First-principles data

Task: estimate the r2SCAN+rVV10 result for C12H11NO6 [P-1].
Answer: energy of formation -0.29 eV/atom